Calculated properties

Task: estimate the LC-ωPBE-D3(BJ)/SMD//B3LYP-D4 result for the aqueous cleavage of the Si-O bond of Si(SiH3)3-OH (a cluster model of silicon) by acid hydrolysis with H3O⁺ (plus 3 explicit H2O, etchant conc. 1 M, proceeding associatively) (remark: this method missed its lab check; the change with temperature is unreliable; rough, as its top isn't a saddle; probably too high, as the hydronium must stay beside the bond).
Answer: log10(k_Eyring/s⁻¹) per bond at 80 °C with 1 mol/L etchant 0.3 and log10(k_Eyring/s⁻¹) per bond at 160 °C with 1 mol/L etchant 0.8